| compound | system | method | Wiberg bond order from Cr to the ligand's phosphoryl O | Cr–O_w Wiberg bond index (min) | highest Wiberg bond index (WBI) between Cr and a coordinated water molecule |
|---|---|---|---|---|---|
| aqueous [Cr(C2H4O7P2)(H2O)4]⁻ | octahedral, quartet, ligand bound by 2 phosphoryl O, protonated at alcohol O; ligand, in any protonation state: 1-hydroxyethane-1,1-diphosphonate | ωB97M-V/SMD//B3LYP-D4 with no outer waters | 0.53 | 0.27 | 0.35 |